{"compound": "CuSn2GaO4(100) slab", "space_group": "C2/m", "system": "film thickness 16.9 Å", "method": "HSE06", "computed smallest direct gap [eV]": 2.407}
{"compound": "Sc2FeIn(110) slab", "space_group": "P4/mmm", "system": "film thickness 6.7 Å", "method": "LDA", "remark": "doubtful: it includes the strain energy of another functional's geometry", "surface energy [J/m²]": 1.92}
{"compound": "cubic pyrochlore calcium pyroniobate", "system": "substitutional Na impurity at the Ca site (Na_Ca), site fraction 1/8", "method": "r2SCAN", "lattice constant a [Å]": 10.44, "change in volume per atom [%]": 0.047}
{"compound": "SrH2PbO2Br2(010) slab", "space_group": "Cm", "system": "film thickness 4.0 Å", "method": "r2SCAN", "distance between the film's outermost nuclei [Å]": 5.649, "shortest distance between two atoms [Å]": 0.958}
{"compound": "Cs2PbCd2Se4", "space_group": "C2/m", "method": "PET-OMAD-S+D3(BJ) (machine-learned potential)", "volume [Å³ per atom]": 29.9}
{"compound": "ordered Sn0.25Ge0.75Se0.75Te0.25(11-20) slab", "space_group": "R3m", "system": "film thickness 6.1 Å", "method": "HISS+SOC", "ionization potential [eV]": 5.37}
{"compound": "PdAu6In2", "space_group": "C2/m", "system": "(010) surface, 6.2 Å film", "method": "HSE06", "work function [eV]": 4.65}
{"compound": "barium thioaluminate", "space_group": "P4/nbm", "method": "r2SCAN", "computed band gap [eV]": 4.35, "expt.": "BaAl2S4 (cubic, Pa-3): band gap 4.1 eV"}